{"compound": "ZB indium phosphide", "system": "indium-site calcium", "method": "r2SCAN+rVV10 with HSE06 band edges", "number of singly occupied orbitals in the 0 charge state": 1, "number of singly occupied orbitals in the -1 charge state": 0.00}
{"compound": "tapiolite iron(II) tantalate", "method": "r2SCAN+U", "closest Ta–O contact distance [angstrom]": 1.97, "closest Fe–O contact distance [angstrom]": 2.10}